Simulation summary

With rev-vdW-DF2, we obtain for monoclinic AgAuGa2O4 (C2) a directional harmonic mean hole mass ⟨1/mh*⟩⁻¹ of 1.042 m0.